Computed values

PtPdSi$_2$ [P4mm] | revTPSS | mean density of states in a window of roughly ±0.2 eV centred on E$_F$: 0.207 states/eV per atom | mean carrier speed at the Fermi energy: 6.935 10⁵ m/s